Simulation summary

1. Pd6MnZr [#123]: OFR2 calculated energy band gap 0.00 eV
2. Al7P2N3Sb2 [#8]: PBEsol calculated energy band gap 0.00 eV